First-principles data

Formula & Space group & Case & Functional & Remark & Result \\
\hline
iridium & Fm$\bar{3}$m & freestanding 0.68-nm-thick (110)-oriented thin film, thickness: 5 atomic layers, top-side adsorbate: ordered H at 9.5 atoms/nm², temperature: 300 K, transport direction: [001] & PBEsol on rescaled r²SCAN geometries & not checked against measurements; functionals differ widely on its moments & ballistic-limit G/W (chemical potential shift Δμ = -0.2 eV) 9.52 G₀/nm; ballistic-limit G/W (chemical potential shift Δμ = -0.1 eV) 10.7 G₀/nm; ballistic-limit G/W (chemical potential shift Δμ = +0.1 eV) 9.53 G₀/nm; ballistic-limit G/W (chemical potential shift Δμ = +0.2 eV) 9.96 G₀/nm \\
Rh & Fm-3m & free-standing 1.14 nm thick (100) film, 6 atomic layers, with 6.9 H atoms/nm² adsorbed in an ordered layer on the top face, 300 K, current along [001] & PBEsol on rescaled r²SCAN geometries & not checked against measurements & conductance per unit width in the ballistic limit 22.0 G₀/nm; ballistic electrical conductance divided by cross-section area 1.50 ×10¹⁵ S/m²; ballistic G/A as a fraction of the bulk value 0.627; σ/σ$_{bulk}$ (same constant τ) 0.426; ballistic conductance relative to the clean film along the same crystal direction 0.780 \\
RhAl & Pm-3m & free-standing 0.45 nm thick (100) film, 3 atomic layers, both faces Al-terminated, 300 K, current along [011] & RPBE on rescaled r²SCAN geometries & not checked against measurements; the relaxation wasn't fully converged; functionals differ widely on its moments & conductance per unit width in the ballistic limit 5.95 G₀/nm; ballistic electrical conductance divided by cross-section area 1.02 ×10¹⁵ S/m²; ballistic G/A as a fraction of the bulk value 2.43; σ/σ$_{bulk}$ (same constant τ) 1.72; majority-spin fraction of the ballistic conductance 60 % \\
columbium & Im$\bar{3}$m & freestanding 0.23-nm-thick (110)-oriented thin film, 1 ML, T = 300 K, I ∥ [1$\bar{1}$$\bar{1}$] & RPBE on rescaled r²SCAN geometries & not checked against measurements & ballistic-limit G/W (chemical potential shift Δμ = -0.2 eV) 6.80 G₀/nm; ballistic-limit G/W (chemical potential shift Δμ = -0.1 eV) 7.10 G₀/nm; ballistic-limit G/W (chemical potential shift Δμ = +0.1 eV) 7.78 G₀/nm; ballistic-limit G/W (chemical potential shift Δμ = +0.2 eV) 8.01 G₀/nm \\
copper dialuminide & I4/mcm & freestanding 0.57-nm-thick (110)-oriented thin film, atomic layers: 5, termination: Al on both faces, as-cut spacing to next Al layer: 1.35 Å, adsorbate: ordered F on top face, coverage: 4.9 atoms/nm², temperature: 300 K, transport direction: [001] & RPBE on rescaled r²SCAN geometries & not checked against measurements & conductance per unit width in the ballistic limit 4.55 G₀/nm; ballistic electrical conductance divided by cross-section area 0.611 ×10¹⁵ S/m²; ballistic G/A as a fraction of the bulk value 0.541; σ/σ$_{bulk}$ (same constant τ) 0.276; ballistic conductance relative to the clean film along the same crystal direction 0.685 \\
nickel monoaluminide & Pm$\bar{3}$m & freestanding 1.82-nm-thick (110)-oriented thin film, thickness: 9 atomic layers, top-side adsorbate: ordered N at 8.6 atoms/nm², temperature: 300 K, transport direction: [1$\bar{1}$0] & r2SCAN & not checked against measurements; the adsorbed layer is unstable against desorbing as molecules & ballistic-limit G/W (chemical potential shift Δμ = -0.2 eV) 13.6 G₀/nm; ballistic-limit G/W (chemical potential shift Δμ = -0.1 eV) 13.2 G₀/nm; ballistic-limit G/W (chemical potential shift Δμ = +0.1 eV) 13.4 G₀/nm; ballistic-limit G/W (chemical potential shift Δμ = +0.2 eV) 13.6 G₀/nm \\
Al3Ti & I4/mmm & free-standing 0.44 nm thick (101) film, D022 structure, 5 atomic layers, both faces Al-terminated and cut 0.87 Å above the next Al layer, 300 K, current along [010] & RPBE on rescaled r²SCAN geometries & not checked against measurements; functionals differ widely on its moments & conductance per unit width in the ballistic limit 3.28 G₀/nm; ballistic electrical conductance divided by cross-section area 0.575 ×10¹⁵ S/m²; ballistic G/A as a fraction of the bulk value 1.07; σ/σ$_{bulk}$ (same constant τ) 0.949; majority-spin fraction of the ballistic conductance 58 % \\
aluminium & Fm$\bar{3}$m & freestanding 0.69-nm-thick (111)-oriented thin film, thickness: 3 atomic layers, top-side adsorbate: ordered N at 7.3 atoms/nm², temperature: 300 K, transport direction: [1$\bar{2}$1] & PBEsol on rescaled r²SCAN geometries & not checked against measurements & ballistic-limit G/W (chemical potential shift Δμ = -0.2 eV) 8.61 G₀/nm; ballistic-limit G/W (chemical potential shift Δμ = -0.1 eV) 8.57 G₀/nm; ballistic-limit G/W (chemical potential shift Δμ = +0.1 eV) 7.23 G₀/nm; ballistic-limit G/W (chemical potential shift Δμ = +0.2 eV) 7.55 G₀/nm \\
cobalt disilicide & Fm$\bar{3}$m & freestanding 3.07-nm-thick (111)-oriented thin film, slab of 30 atomic planes cleaved to leave Si 0.77 Å above the underlying Co plane on each face, conduction along [1$\bar{2}$1] at 300 K & PBEsol on rescaled r²SCAN geometries & not checked against measurements & conductance per unit width in the ballistic limit 30.2 G₀/nm; ballistic electrical conductance divided by cross-section area 0.762 ×10¹⁵ S/m²; ballistic G/A as a fraction of the bulk value 0.931; σ/σ$_{bulk}$ (same constant τ) 0.765 \\
scandium trialuminide & Pm$\bar{3}$m & freestanding 1.18-nm-thick (111)-oriented thin film, thickness: 5 atomic layers, top-side adsorbate: ordered F at 3.5 atoms/nm², temperature: 300 K, transport direction: [10$\bar{1}$] & r2SCAN & not checked against measurements & conductance per unit width in the ballistic limit 4.80 G₀/nm; ballistic electrical conductance divided by cross-section area 0.316 ×10¹⁵ S/m²; ballistic G/A as a fraction of the bulk value 0.552; σ/σ$_{bulk}$ (same constant τ) 0.232; ballistic conductance relative to the clean film along the same crystal direction 0.928 \\
molybdenum monophosphide & P$\bar{6}$m2 & freestanding 1.43-nm-thick (0001)-oriented thin film, 9 atomic layers, Mo-terminated on both sides, T = 300 K, transport along [11$\bar{2}$0] & PBEsol on rescaled r²SCAN geometries & not checked against measurements & conductance per unit width in the ballistic limit 11.4 G₀/nm; ballistic electrical conductance divided by cross-section area 0.619 ×10¹⁵ S/m²; ballistic G/A as a fraction of the bulk value 0.986; σ/σ$_{bulk}$ (same constant τ) 0.596 \\
platinum & Fm$\bar{3}$m & freestanding 4.98-nm-thick (111)-oriented thin film, d = 22 ML, current parallel to [1$\bar{2}$1], T = 300 K & PBEsol + non-self-consistent spin-orbit coupling & not checked against measurements & ballistic-limit G/W (chemical potential shift Δμ = -0.2 eV) 104 G₀/nm; ballistic-limit G/W (chemical potential shift Δμ = -0.1 eV) 105 G₀/nm; ballistic-limit G/W (chemical potential shift Δμ = +0.1 eV) 83.0 G₀/nm; ballistic-limit G/W (chemical potential shift Δμ = +0.2 eV) 74.2 G₀/nm \\
elemental ruthenium & P6$_3$/mmc & freestanding 1.22-nm-thick (11$\bar{2}$0)-oriented thin film, d = 9 ML, current parallel to [0001], T = 300 K & RPBE on rescaled r²SCAN geometries & not checked against measurements; functionals differ widely on its moments & conductance per unit width in the ballistic limit 16.4 G₀/nm; ballistic electrical conductance divided by cross-section area 1.03 ×10¹⁵ S/m²; ballistic G/A as a fraction of the bulk value 0.626; σ/σ$_{bulk}$ (same constant τ) 0.349; majority-spin fraction of the ballistic conductance 53 % \\
W & Im-3m & free-standing 0.73 nm thick (111) film, 8 atomic layers, 300 K, current along [1-21] & PBEsol + non-self-consistent spin-orbit coupling on rescaled r²SCAN geometries & not checked against measurements; functionals differ widely on its moments & conductance per unit width in the ballistic limit 6.15 G₀/nm; ballistic electrical conductance divided by cross-section area 0.653 ×10¹⁵ S/m²; ballistic G/A as a fraction of the bulk value 0.762; σ/σ$_{bulk}$ (same constant τ) 0.188 \\
NbAs & I41md & free-standing 1.18 nm thick (001) film, 8 atomic layers, unlike faces with the top one Nb-terminated, with 8.3 F atoms/nm² adsorbed in an ordered layer on the top face, 300 K, current along the more conductive in-plane <100> axis & PBEsol on rescaled r²SCAN geometries & not checked against measurements & conductance per unit width in the ballistic limit 8.17 G₀/nm; ballistic electrical conductance divided by cross-section area 0.542 ×10¹⁵ S/m²; ballistic G/A as a fraction of the bulk value 9.97; σ/σ$_{bulk}$ (same constant τ) 7.96; ballistic conductance relative to the clean film along the same crystal direction 1.32 \\
moly disilicide & I4/mmm & freestanding 1.36-nm-thick (110)-oriented thin film, d = 6 ML, current parallel to [1$\bar{1}$0], T = 300 K & PBEsol + non-self-consistent spin-orbit coupling on rescaled r²SCAN geometries & not checked against measurements & conductance per unit width in the ballistic limit 5.88 G₀/nm; ballistic electrical conductance divided by cross-section area 0.336 ×10¹⁵ S/m²; ballistic G/A as a fraction of the bulk value 2.78; σ/σ$_{bulk}$ (same constant τ) 1.75 \\
copper & Fm$\bar{3}$m & freestanding 0.62-nm-thick (111)-oriented thin film, thickness: 3 atomic layers, top-side adsorbate: ordered Cl at 9 atoms/nm², temperature: 300 K, transport direction: [10$\bar{1}$] & RPBE on rescaled r²SCAN geometries & not checked against measurements; the adsorbed atoms are so close that they probably repel and overlap & ballistic-limit G/W (chemical potential shift Δμ = -0.2 eV) 7.13 G₀/nm; ballistic-limit G/W (chemical potential shift Δμ = -0.1 eV) 7.06 G₀/nm; ballistic-limit G/W (chemical potential shift Δμ = +0.1 eV) 7.67 G₀/nm; ballistic-limit G/W (chemical potential shift Δμ = +0.2 eV) 7.96 G₀/nm \\
dimolybdenum nitride & I4$_1$/amd & freestanding 0.64-nm-thick (100)-oriented thin film, d = 3 ML, current parallel to [010], T = 300 K & PBEsol + non-self-consistent spin-orbit coupling on rescaled r²SCAN geometries & not checked against measurements & conductance per unit width in the ballistic limit 5.63 G₀/nm; ballistic electrical conductance divided by cross-section area 0.687 ×10¹⁵ S/m²; ballistic G/A as a fraction of the bulk value 0.730; σ/σ$_{bulk}$ (same constant τ) 0.680 \\
cobalt monosilicide & P2$_1$3 & freestanding 0.22-nm-thick (100)-oriented thin film, thickness: 4 atomic layers, termination on both faces: Co/Si cut 0.87 Å above the next Co/Si layer, temperature: 300 K, current direction: less conductive in-plane <100> & PBEsol on rescaled r²SCAN geometries & not checked against measurements; the relaxation wasn't fully converged; functionals differ widely on its moments & ballistic-limit G/W (chemical potential shift Δμ = -0.2 eV) 2.48 G₀/nm; ballistic-limit G/W (chemical potential shift Δμ = -0.1 eV) 2.31 G₀/nm; ballistic-limit G/W (chemical potential shift Δμ = +0.1 eV) 3.15 G₀/nm; ballistic-limit G/W (chemical potential shift Δμ = +0.2 eV) 2.76 G₀/nm \\
Mo$_3$Al & Pm$\bar{3}$n & freestanding 0.93-nm-thick (100)-oriented thin film, 7 atomic planes, top and bottom surfaces both Al/Mo-terminated, 300 K, in-plane transport along the more conductive <100> direction & PBEsol on rescaled r²SCAN geometries & not checked against measurements & conductance per unit width in the ballistic limit 7.51 G₀/nm; ballistic electrical conductance divided by cross-section area 0.631 ×10¹⁵ S/m²; ballistic G/A as a fraction of the bulk value 1.13; σ/σ$_{bulk}$ (same constant τ) 0.874 \\
ruthenium monoaluminide & Pm$\bar{3}$m & freestanding 2.95-nm-thick (110)-oriented thin film, thickness: 14 atomic layers, top-side adsorbate: ordered N at 7.9 atoms/nm², temperature: 300 K, transport direction: [001] & RPBE on rescaled r²SCAN geometries & not checked against measurements; functionals differ widely on its moments & ballistic-limit G/W (chemical potential shift Δμ = -0.2 eV) 43.5 G₀/nm; ballistic-limit G/W (chemical potential shift Δμ = -0.1 eV) 44.0 G₀/nm; ballistic-limit G/W (chemical potential shift Δμ = +0.1 eV) 36.7 G₀/nm; ballistic-limit G/W (chemical potential shift Δμ = +0.2 eV) 32.1 G₀/nm \\
zirconium(III) nitride & Fm$\bar{3}$m & freestanding 0.69-nm-thick (100)-oriented thin film, d = 3 ML, current parallel to [011], T = 300 K & PBEsol on rescaled r²SCAN geometries & not checked against measurements & ballistic-limit G/W (chemical potential shift Δμ = -0.2 eV) 7.84 G₀/nm; ballistic-limit G/W (chemical potential shift Δμ = -0.1 eV) 8.44 G₀/nm; ballistic-limit G/W (chemical potential shift Δμ = +0.1 eV) 8.91 G₀/nm; ballistic-limit G/W (chemical potential shift Δμ = +0.2 eV) 8.93 G₀/nm \\
titanium monoaluminide & P4/mmm & freestanding 1.02-nm-thick (001)-oriented thin film, indices of the four-atom cell, 5 atomic layers, both faces Al-terminated, 300 K, current along [100] & RPBE on rescaled r²SCAN geometries & not checked against measurements & ballistic-limit G/W (chemical potential shift Δμ = -0.2 eV) 11.1 G₀/nm; ballistic-limit G/W (chemical potential shift Δμ = -0.1 eV) 11.3 G₀/nm; ballistic-limit G/W (chemical potential shift Δμ = +0.1 eV) 5.88 G₀/nm; ballistic-limit G/W (chemical potential shift Δμ = +0.2 eV) 4.13 G₀/nm \\
dipalladium silicide & P$\bar{6}$2m & freestanding 0.9-nm-thick (0001)-oriented thin film, 5 atomic layers thick, each surface Pd/Si-terminated and cut 1.75 Å above the underlying Pd/Si layer, T = 300 K, current in the [1$\bar{1}$00] direction & PBEsol on rescaled r²SCAN geometries & not checked against measurements & conductance per unit width in the ballistic limit 3.78 G₀/nm; ballistic electrical conductance divided by cross-section area 0.329 ×10¹⁵ S/m²; ballistic G/A as a fraction of the bulk value 0.953; σ/σ$_{bulk}$ (same constant τ) 0.912 \\
cobalt monoaluminide & Pm$\bar{3}$m & freestanding 1.2-nm-thick (110)-oriented thin film, thickness: 6 atomic layers, top-side adsorbate: ordered O at 8.9 atoms/nm², temperature: 300 K, transport direction: [001] & PBEsol & not checked against measurements & conductance per unit width in the ballistic limit 10.9 G₀/nm; ballistic electrical conductance divided by cross-section area 0.704 ×10¹⁵ S/m²; ballistic G/A as a fraction of the bulk value 1.45; σ/σ$_{bulk}$ (same constant τ) 0.971; ballistic conductance relative to the clean film along the same crystal direction 1.05 \\
TaP & I41md & free-standing 1.71 nm thick (001) film, 12 atomic layers, unlike faces with the top one Ta-terminated, 300 K, current along the more conductive in-plane <100> axis & PBEsol + non-self-consistent spin-orbit coupling on rescaled r²SCAN geometries & not checked against measurements; functionals differ widely on its moments & ballistic-limit G/W (chemical potential shift Δμ = -0.2 eV) 10.5 G₀/nm; ballistic-limit G/W (chemical potential shift Δμ = -0.1 eV) 11.0 G₀/nm; ballistic-limit G/W (chemical potential shift Δμ = +0.1 eV) 8.61 G₀/nm; ballistic-limit G/W (chemical potential shift Δμ = +0.2 eV) 6.79 G₀/nm \\
molybdenum & Im$\bar{3}$m & freestanding 1.12-nm-thick (110)-oriented thin film, thickness: 5 atomic layers, top-side adsorbate: ordered Cl at 7.1 atoms/nm², temperature: 300 K, transport direction: [001] & RPBE on rescaled r²SCAN geometries & not checked against measurements; the adsorbed atoms are so close that they probably repel and overlap & ballistic-limit G/W (chemical potential shift Δμ = -0.2 eV) 15.1 G₀/nm; ballistic-limit G/W (chemical potential shift Δμ = -0.1 eV) 14.2 G₀/nm; ballistic-limit G/W (chemical potential shift Δμ = +0.1 eV) 14.2 G₀/nm; ballistic-limit G/W (chemical potential shift Δμ = +0.2 eV) 15.5 G₀/nm \\
VSi2 & P6222 & free-standing 0.74 nm thick (10-10) film, 11 atomic layers, both faces Si-terminated and cut 0.64 Å above the next Si layer, 300 K, current along [1-210] & PBEsol on rescaled r²SCAN geometries & not checked against measurements & ballistic-limit G/W (chemical potential shift Δμ = -0.2 eV) 3.68 G₀/nm; ballistic-limit G/W (chemical potential shift Δμ = -0.1 eV) 2.85 G₀/nm; ballistic-limit G/W (chemical potential shift Δμ = +0.1 eV) 3.11 G₀/nm; ballistic-limit G/W (chemical potential shift Δμ = +0.2 eV) 3.73 G₀/nm \\
Cu$_3$Al & Pmmn & freestanding 0.21-nm-thick (100)-oriented thin film, a < b, 1 atomic layer thick, transport along [010] at 300 K & RPBE on rescaled r²SCAN geometries & not checked against measurements & ballistic-limit G/W (chemical potential shift Δμ = -0.2 eV) 3.89 G₀/nm; ballistic-limit G/W (chemical potential shift Δμ = -0.1 eV) 3.60 G₀/nm; ballistic-limit G/W (chemical potential shift Δμ = +0.1 eV) 3.07 G₀/nm; ballistic-limit G/W (chemical potential shift Δμ = +0.2 eV) 3.46 G₀/nm \\
cobalt metal & P6$_3$/mmc & freestanding 1.19-nm-thick (0001)-oriented thin film, d = 6 ML, current parallel to [1$\bar{1}$00], T = 300 K & RPBE on rescaled PBEsol geometries & not checked against measurements; a lower magnetic state may have been missed & conductance per unit width in the ballistic limit 16.8 G₀/nm; ballistic electrical conductance divided by cross-section area 1.07 ×10¹⁵ S/m²; ballistic G/A as a fraction of the bulk value 1.03; σ/σ$_{bulk}$ (same constant τ) 1.16; majority-spin fraction of the ballistic conductance 45 % \\
metallic silver & Fm$\bar{3}$m & freestanding 1.42-nm-thick (111)-oriented thin film, d = 6 ML, current parallel to [1$\bar{2}$1], T = 300 K & PBEsol on rescaled r²SCAN geometries & not checked against measurements & conductance per unit width in the ballistic limit 15.6 G₀/nm; ballistic electrical conductance divided by cross-section area 0.862 ×10¹⁵ S/m²; ballistic G/A as a fraction of the bulk value 0.973; σ/σ$_{bulk}$ (same constant τ) 0.949 \\
nickel disilicide & Fm$\bar{3}$m & freestanding 0.38-nm-thick (110)-oriented thin film, d = 2 ML, current parallel to [001], T = 300 K & RPBE on rescaled r²SCAN geometries & not checked against measurements & ballistic-limit G/W (chemical potential shift Δμ = -0.2 eV) 3.50 G₀/nm; ballistic-limit G/W (chemical potential shift Δμ = -0.1 eV) 3.22 G₀/nm; ballistic-limit G/W (chemical potential shift Δμ = +0.1 eV) 3.84 G₀/nm; ballistic-limit G/W (chemical potential shift Δμ = +0.2 eV) 4.52 G₀/nm \\